Simulation summary

r2SCAN+rVV10 gives the reaction PH2C(CH3)3(g) → PH2* + C(CH3)3* (dissociative adsorption; PH2 goes to the Ge rest atom and C(CH3)3 to the Ge adatom) at an adatom and the nearest rest atom (bare Ge and bare Ge) on clean Ge(111)-2×2 with adatoms (1.66 nm² cell) a zero-point correction to the activation barrier (from the adsorbed state) of -0.05 eV, a zero-point correction to the transition-state energy (relative to the separated reactants) of -0.01 eV and a zero-point correction to the adsorption energy before reaction of 0.03 eV.
r2SCAN+rVV10 predicts that the etch step (*Si)2(*SiH)Si• + HBr(g) → (*Si)2(*SiH)SiBr + H(g) (the dangling bond taking Br from HBr) on silicon (100) surface in the 2×1 reconstruction with one hydrogen atom at each end of every dimer (1.18 nm² cell) has a zero-point correction to the activation barrier (from the adsorbed state) of -0.09 eV, a zero-point correction to the transition-state energy (relative to the separated reactants) of -0.12 eV, a zero-point correction to the adsorption energy before reaction of -0.03 eV and a zero-point correction to the reaction energy (from the separated reactants to the separated products) of -0.13 eV.
r2SCAN+rVV10 predicts that the etch step (*O)HfF3 + H2O(g) → *OH + HfF3(OH)(g) (H2O breaking the last Hf-O back bond; once the site has reacted with 2 HF; Hf in place of the reacting Si atom; the site also has a dative bond to *OH) on α-cristobalite SiO2(101) with 4.9 single silanols per nm² (1.63 nm² cell) (remark: the reference surface relaxed to a lower form; the saddle covers only part of the step) has a zero-point correction to the activation barrier (from the adsorbed state) of -0.02 eV and a zero-point correction to the transition-state energy (relative to the separated reactants) of 0.10 eV.
r2SCAN+rVV10 predicts that the reaction CH2CH(CH3)2* → H* + CH2C(CH3)2(g) (β-hydride elimination; the group's β H atom goes to a surface Ge atom that is two bonds from its site) at the two atoms of one dimer (Ge-CH2CH(CH3)2 and Ge-H) on Ge-terminated Si(001)-2×1, otherwise clean (2.36 nm² cell) has a zero-point correction to the activation barrier of -0.17 eV.
r2SCAN+rVV10 predicts that the etch step (*N)SiF3 + Cl(g) → *N• + SiClF3(g) (Cl• breaking the last Si-N back bond, from the Si side; once the site has reacted with 2 HF) on amorphous Si3N4 with 4.3 F and 4.3 NH per nm² (at a site where one Si atom starts bonded to F at 1.57, F at 1.58, F at 1.58, N at 1.67 Å, 1.16 nm² cell) (remark: one patch of a glass that a learned potential made; one site of one small amorphous model; the surface is metastable, as it has a lower form) has a zero-point correction to the activation barrier (from the adsorbed state) of -0.04 eV.
r2SCAN+rVV10 predicts that the reaction N2H4(g) + H* → N2H3* + H2(g) (exchange with a surface group; the molecule's H atom bonds to the surface group's H atom, and the rest of the molecule stays on the surface) at a surface Ga atom on otherwise clean GaN(112̄0) (1.14 nm² cell) has a zero-point correction to the activation barrier (from the adsorbed state) of -0.15 eV, a zero-point correction to the transition-state energy (relative to the separated reactants) of -0.05 eV, a zero-point correction to the adsorption energy before reaction of 0.10 eV and a zero-point correction to the reaction energy (from the separated reactants to the separated products) of -0.16 eV.
r2SCAN+rVV10 predicts that the reaction Et* → CH2=CH2* + H* (ligand's decomposition on a metal; following C2H6 → Et* + H) on bare Al(111) (1.10 nm² cell) has a zero-point correction to the activation barrier of -0.18 eV and a zero-point correction to the reaction energy of -0.16 eV.
r2SCAN+rVV10 gives the etch step *AlF2 + HF(g) → *AlF2-F + H (on 1 O), where F is shared with Al (HF splitting its H-F bond; once the site has reacted with 2 HF) on clean amorphous Al₂O₃ surface (at a site with one Al that starts bonded to F at 1.67, F at 1.75, O at 1.87, O at 1.89 and O at 1.94 Å, 1.11 nm² cell) (remark: one patch of a glass that a learned potential made; the molecule first splits at other atoms; the saddle covers only a later part of the step) a zero-point correction to the activation barrier (from an intermediate) of -0.04 eV and a zero-point correction to the transition-state energy (relative to the separated reactants) of 0.06 eV.
r2SCAN+rVV10 predicts that the reaction O-H* + BCl3 → O-BCl2* + HCl (first ligand exchange) on hydroxylated monoclinic HfO₂(001), with 7.6 bridging OH per nm² (1.06 nm² cell) has a zero-point correction to the activation barrier (from the adsorbed state) of 0.00 eV, a zero-point correction to the transition-state energy (relative to the separated reactants) of 0.04 eV, a zero-point correction to the adsorption energy before reaction of 0.04 eV and a zero-point correction to the reaction energy (from the separated reactants to the separated products) of -0.09 eV.
r2SCAN+rVV10 predicts that the reaction NH2(g) + H* → NH3(g) (abstraction by a radical) at a surface C atom on H-covered 4H-SiC(000-1) (0.98 nm² cell) has a zero-point correction to the activation barrier (from the adsorbed state) of -0.06 eV, a zero-point correction to the transition-state energy (relative to the separated reactants) of -0.03 eV, a zero-point correction to the adsorption energy before reaction of 0.03 eV and a zero-point correction to the reaction energy (from the separated reactants to the separated products) of 0.12 eV.
r2SCAN+rVV10 predicts that the etch step (*N)(*O)2Si(NH2) + HF(g) + H2O(g) → (*N)(*O)SiF(NH2) + *OH + H2O(g) (HF breaking the Si-O back bond, with H2O as the proton's relay) on amorphous Si₂N₂O surface with 1.7 NH₂/nm², 3.4 OH/nm² and 3.4 NH/nm² (at the Si that starts bonded to O at 1.63, O at 1.64, N at 1.71 and N at 1.72 Å, whose 1.63 Å bond breaks, 1.18 nm² cell) (remark: one patch of a glass that a learned potential made; one site of one small amorphous model; the surface is metastable, as it has a lower form) has a zero-point correction to the activation barrier (from the adsorbed state) of -0.05 eV, a zero-point correction to the transition-state energy (relative to the separated reactants) of 0.17 eV and a zero-point correction to the co-adsorption energy of both molecules before reaction of 0.22 eV.
r2SCAN+rVV10 predicts that the etch step NF3(g) → 2 F (each on 3 Ni) + NF (on 3 Ni) (NF3 breaking its N-F bond) on Ni (111) surface, no adsorbates (0.83 nm² cell) has a zero-point correction to the activation barrier (from the adsorbed state) of -0.04 eV, a zero-point correction to the transition-state energy (relative to the separated reactants) of -0.04 eV, a zero-point correction to the adsorption energy before reaction of 0 eV and a zero-point correction to the reaction energy (from the separated reactants to the product) of -0.02 eV.